According to PET-OMAD-S (machine-learned potential), CaMgN12 (F222) (remark: doubtful: the cell and its end members may not have kept one structure) has an energy of mixing from CaN6 and MgN6 in the Fddd structure of 16.43 meV/atom.